Calculations on a (100)-oriented surface of Br<sub>5</sub>PRb<sub>2</sub> in #107 (15.4 Å film) with DFT-PBEsol yield an ionization potential of 5.82 eV.
Calculations on a neutral Ta vacancy (site 1 of 3) in HfTa5W6 in C2/m (24-atom cell) with DFT-r2SCAN yield an average outward breathing displacement of the defect's nearest neighbours of -0.071 angstrom and a largest host-atom relaxation distance of 0.081 angstrom.
With DFT-r2SCAN, we obtain for a Ga atom occupying a Si lattice site (site 1 of 4) in C<sub>3</sub>PbSi<sub>2</sub> in #156 (1 in 12) a calculated largest spacing between adjacent energy levels near the Fermi level of 0.365 eV and a calculated electronic gap between occupied and empty levels of 0.000 eV.
With DFT-PBEsol, we obtain for CrFrSe<sub>2</sub> in #166 a lowest zone-center optical phonon frequency (negative if imaginary) of 52.47 cm^-1.
Calculations on a neutral vacant Zn site (site 2 of 3) in ordered Mg<sub>0.5</sub>Zn<sub>0.5</sub>Se in #156 (36-atom cell, from the pure elements) with MACE-MPA-0+D3(BJ) (machine-learned potential) yield a ΔE<sub>f</sub> of 3.23 eV.
Calculations on a neutral vacant Zn site (site 1 of 3) in Cd<sub>4</sub>Se<sub>2</sub>Te<sub>5</sub>Zn<sub>3</sub> in #160 (42-atom cell) with r2SCAN+rVV10 (remark: doubtful) yield a calculated largest spacing between adjacent energy levels near the Fermi level of 0.563 eV.
With SevenNet-l3i5 (machine-learned potential), we obtain for TiWCrCo5 in Amm2 a mean atomic volume of 11.7 Å^3/atom.
With DFT-PBEsol, we obtain for a (100)-oriented surface of Cu<sub>2</sub>RhTi in #139 (3.6 Å film) a surface energy per unit area of 2.19 J m-2.